First-principles data

Task: estimate the GGA-PBEsol result for a 2-atom Sn cluster on bare RuO2(110) (lowest flat-lying form) (remark: the slab's magnetism may be an artefact).
Answer: shortest Sn-Sn distance within the cluster 3.67 Å, shortest distance to a surface O atom 2.15 Å, net Bader charge on the cluster 2.34 e, net Hirshfeld spin moment on the cluster 0.0 μB and adhesion energy against the free cluster frozen in this shape (positive if bound) 6.62 eV